DFT results

* AP-stacked bilayer PtSe$_2$ along the sliding path from AbC AcB to AbC BaC, 8 GPa pressure applied perpendicular to the layers, first letter is the lowest site, anion sites in capitals: DFT (LDA) (remark: not checked against measurements) shear DW energy (FK model) 1.704 eV/nm, tensile domain wall energy γ$_{DW}$ from the Frenkel-Kontorova model 2.834 eV/nm, Frenkel–Kontorova soliton width for a tensile wall 2.46 nm
* parallel bilayer WS$_2$ on the sliding pathway with initial state AbA BcB and final state AbA CaC, ε$_{biaxial}$ = +1%, registry given bottom first, anions in caps: rev-vdW-DF2 (remark: not checked against measurements; sensitive to the choice of valence shells) shear DW energy (FK model) 0.974 eV/nm, tensile domain wall energy γ$_{DW}$ from the Frenkel-Kontorova model 1.549 eV/nm, Frenkel–Kontorova soliton width for a tensile wall 6.44 nm
* bilayer α-In$_2$Se$_3$ (tetrahedral sides facing away from each other) sliding from AbBcA BaCcB to AbBcA CbAaC stacking, ε$_{biaxial}$ = -4%, registry given bottom first, anions in caps: rev-vdW-DF2 (remark: not checked against measurements; a layer's own planes slip at some shifts, so it may keep its form only by symmetry; sensitive to the choice of valence shells) shear DW energy (FK model) 0.629 eV/nm, tensile domain wall energy γ$_{DW}$ from the Frenkel-Kontorova model 1.204 eV/nm, Frenkel–Kontorova soliton width for a tensile wall 6.91 nm
* a bilayer of MoSSe (S-Mo-Se from the bottom) on MoSSe (Se-Mo-S from the bottom) sliding from AbA BcB to AbA CaC stacking, sites lettered from the bottom, anions in capitals: r2SCAN+rVV10 (remark: not checked against measurements) shear DW energy (FK model) 0.924 eV/nm, tensile domain wall energy γ$_{DW}$ from the Frenkel-Kontorova model 1.496 eV/nm, Frenkel–Kontorova soliton width for a tensile wall 6.42 nm
* R-type BN bilayer whose stacking order changes from Ab Bc to Ab Ca as one layer slides over the other, ε$_{biaxial}$ = +2%, registry given bottom first, anions in caps: optB86b-vdW (remark: not checked against measurements; sensitive to the choice of valence shells) shear DW energy (FK model) 0.732 eV/nm, tensile domain wall energy γ$_{DW}$ from the Frenkel-Kontorova model 1.133 eV/nm, Frenkel–Kontorova soliton width for a tensile wall 10.08 nm
* an antiparallel bilayer of HfSe2 sliding from AbC AcB to AbC BaC stacking, sites lettered from the bottom, anions in capitals: optB86b-vdW (remark: not checked against measurements; sensitive to the choice of valence shells) shear DW energy (FK model) 0.643 eV/nm, tensile domain wall energy γ$_{DW}$ from the Frenkel-Kontorova model 1.007 eV/nm, Frenkel–Kontorova soliton width for a tensile wall 7.00 nm
* an antiparallel bilayer of SnSe2 sliding from AbC AcB to AbC BaC stacking, under a vertical pressure of 1 GPa, sites lettered from the bottom, anions in capitals: r2SCAN+rVV10 (remark: not checked against measurements) shear DW energy (FK model) 0.928 eV/nm, tensile domain wall energy γ$_{DW}$ from the Frenkel-Kontorova model 1.510 eV/nm, Frenkel–Kontorova soliton width for a tensile wall 4.69 nm
* parallel bilayer MoSe$_2$ on the sliding pathway with initial state AbA BcB and final state AbA CaC, 4 GPa pressure applied perpendicular to the layers, first letter is the lowest site, anion sites in capitals: rev-vdW-DF2 (remark: not checked against measurements; sensitive to the choice of valence shells) shear DW energy (FK model) 1.445 eV/nm, tensile domain wall energy γ$_{DW}$ from the Frenkel-Kontorova model 2.309 eV/nm, Frenkel–Kontorova soliton width for a tensile wall 3.75 nm
* a parallel bilayer of H-MoTe2 sliding from AbA BcB to AbA CaC stacking, at +2% biaxial strain, sites lettered from the bottom, anions in capitals: rev-vdW-DF2 (remark: not checked against measurements; sensitive to the choice of valence shells) shear DW energy (FK model) 0.888 eV/nm, tensile domain wall energy γ$_{DW}$ from the Frenkel-Kontorova model 1.436 eV/nm, Frenkel–Kontorova soliton width for a tensile wall 4.76 nm
* bilayer of α-In2Se3-type In2S3 (fourfold side down) on α-In2Se3-type In2S3 (fourfold side up) sliding from AcBbA BcCaB to AcBbA CaAbC stacking, site order: bottom to top, uppercase = anion: r2SCAN+rVV10 (remark: not checked against measurements; a layer's own planes slip at some shifts, so it may keep its form only by symmetry) shear DW energy (FK model) 0.736 eV/nm, tensile domain wall energy γ$_{DW}$ from the Frenkel-Kontorova model 1.317 eV/nm, Frenkel–Kontorova soliton width for a tensile wall 6.59 nm
* bilayer of α-In2Se3-type Ga2S3 (fourfold side up) on α-In2Se3-type Ga2S3 (fourfold side down) sliding from AbBcA BaCcB to AbBcA CbAaC stacking, site order: bottom to top, uppercase = anion: r2SCAN+rVV10 (remark: not checked against measurements) shear DW energy (FK model) 0.684 eV/nm, tensile domain wall energy γ$_{DW}$ from the Frenkel-Kontorova model 1.298 eV/nm, Frenkel–Kontorova soliton width for a tensile wall 7.33 nm
* parallel bilayer WSe$_2$ on the sliding pathway with initial state AbA BcB and final state AbA CaC, 2 GPa pressure applied perpendicular to the layers, first letter is the lowest site, anion sites in capitals: r2SCAN+rVV10 (remark: not checked against measurements) shear DW energy (FK model) 1.216 eV/nm, tensile domain wall energy γ$_{DW}$ from the Frenkel-Kontorova model 1.919 eV/nm, Frenkel–Kontorova soliton width for a tensile wall 5.19 nm